crystal	symmetry	system	functional	remark	static k value	measured
ordered Mg0.5Zn0.5O	P3m1	under 10 GPa pressure	GGA-PBEsol	-	6.9	-
zinc-blende AlAs	F-43m	-	PBE+D3	-	11.4	static permittivity = 10.1 (zincblende, 300 K)
wurtzite zinc(II) selenide	-	under biaxial strain of +1% in the (0001) plane	GGA-PBEsol	doubtful	10.2	unstrained ZnSe (F-43m): static permittivity = 8.66
Mg3ZnO4	Pmmm	-	GGA-PBEsol	-	12.7	-
lanthanum aluminum oxide	Imma	under +2.25% shear between [100] and [010]	GGA-PBEsol	-	25.9	unstrained LaAlO3 (pseudocubic, R-3c): static permittivity = 24
gallium(III) nitride	P6_3/mmc	-	r2SCAN meta-GGA	-	48.7	GaN (hexagonal, P63mc): static permittivity = 9 (298 K)
InGaAlAs3	P3m1	cell parameters taken from InGaAlP3	GGA-PBEsol	doubtful	13.7	-
aluminium antimonide	-	uniaxially strained by -3% along [111]	GGA-PBE	doubtful	13.3	unstrained AlSb (F-43m): static permittivity = 11.21 (300 K, from infrared measurement)